Calculated properties

According to DD-RSH-CAM, the Ar_i defect in quartz-type GeO2 has a distance from the Ar atom to its nearest neighbour, O (charge 0) of 2.54 Å.